First-principles data

DFT-HSE06 gives a sheet of SnGeS2 an E_vac − E_CBM of 2.88 eV.

PBE0@PBE predicts that trigonal ordered Cd0.5Zn0.5S0.5Se0.5 (11-20) (No. 156) (8.2 Å thick film) has an E_vac − E_CBM of 3.55 eV.

PBE+D3(BJ) predicts that the (001) surface of alpha-cristobalite GeO2 (P41212) (11.0 Å film) has an E_vac − E_CBM of 5.99 eV.

DFT-PBE gives the (11-20) surface of Na3Ag2Cl5 (R-3m) (4.0 Å film) an E_vac − E_CBM of 3.16 eV.

DFT-PBEsol gives monoclinic ordered Hf0.5Ti0.5O2 (010) (No. 7) (14.8 Å thick film) an E_vac − E_CBM of 4.37 eV.

r2SCAN+rVV10 gives a 2D sheet of monoclinic ordered InSe0.75S0.25 (No. 6) (thickness 1 layer) (remark: doubtful) an E_vac − E_CBM of 4.24 eV.

PBE+D3(BJ) predicts that a 2D sheet of trigonal SnSSe (No. 156) (2 monolayers) has an E_vac − E_CBM of 5.45 eV.

DFT-PBEsol predicts that hexagonal ordered Sn0.5Ge0.5 (10-10) (No. 186) (7.5 Å film with H-terminated surfaces) has an E_vac − E_CBM of 3.72 eV.

DFT-PBEsol gives the (11-20) surface of Ba2CaF6 (P-3m1) (4.2 Å film) an E_vac − E_CBM of 1.01 eV.

PBE0 predicts that the (110) surface of Si2N2O (Cmc21) (18.8 Å film) has an E_vac − E_CBM of 2.02 eV.

DFT-PBE gives rhombohedral ordered InP0.5As0.5 (11-20) (No. 160) (4.3 Å thick film) an E_vac − E_CBM of 3.57 eV.

DFT-r2SCAN predicts that trigonal AlGa2P2As (11-20) (No. 156) (5.9 Å thick film) has an E_vac − E_CBM of 5.02 eV.

PBE0 gives monoclinic YCeAg2Se4 (100) (No. 12) (12.3 Å thick film) an E_vac − E_CBM of 2.88 eV.

PBE+D3(BJ) gives a 2D sheet of rhombohedral WSSe (No. 160) (3 monolayers) (remark: doubtful) an E_vac − E_CBM of 5.13 eV.

HSE06@PBE gives A-type yttria (0001) (11.6 Å thick film) an E_vac − E_CBM of 1.66 eV. Experimentally, Y2O3 (Ia-3) has an electron affinity of 1.84 eV.

DFT-r2SCAN gives a 2D sheet of orthorhombic ordered GeS0.5Se0.5 (No. 26) (2 monolayers) (remark: doubtful) an E_vac − E_CBM of 3.36 eV.

DFT-PBEsol predicts that tetragonal Ga3As2Sb (100) (No. 119) (4.1 Å thick film) has an E_vac − E_CBM of 3.93 eV.

PBE+D3 gives rhombohedral ordered Ga0.25Al0.75As (11-20) (No. 160) (8.0 Å thick film) an E_vac − E_CBM of 4.04 eV.

PBE+D3(BJ) gives a 2D sheet of trigonal ordered In0.5Ga0.5S (No. 156) (2 monolayers) (remark: doubtful) an E_vac − E_CBM of 4.85 eV.

DFT-PBEsol predicts that the (0001) surface of beta-Si3N4 (P63/m) (4.4 Å film) has an E_vac − E_CBM of 4.75 eV. In experiments on Si3N4 (amorphous), the electron affinity is 2.1 eV.

revPBE predicts that the (010) surface of Si3Ge (Cc) (10.0 Å film, hydrogen-capped) has an E_vac − E_CBM of 3.84 eV.

SCAN predicts that a (111) surface slab of silver(I) oxide (approximately 8 Å thick) has an E_vac − E_CBM of 4.36 eV.

PBE+rVV10L gives a 2D sheet of 2H-tungsten telluride (3 monolayers) an E_vac − E_CBM of 3.74 eV.

DFT (LDA) gives tetragonal GeSc2Te4 (100) (No. 119) (5.8 Å thick film) an E_vac − E_CBM of 4.52 eV.